Ru2Si in Pnma, #62 (Ru excess of 0.2 at.%) was studied in RPBE + dilute-defect thermodynamics (remark: the same calculation in r2SCAN missed its lab check on diffusion in compounds), where its effective activation energy at 300 °C of diffusion by the Ru vacancy, formation plus migration (along c) equals 3.38 eV, its effective activation energy at 300 °C of diffusion by the Si vacancy, formation plus migration (along c) equals 4.04 eV and its effective activation energy at 300 °C of diffusion by the Ru interstitial, formation plus migration (along c) equals 3.96 eV.